DFT results

compound, symmetry, theory, remark, orientationally averaged effective hole mass (harmonic average) [m_e]
InAsO4, "I41/a, no. 88", AK13, doubtful, 3.326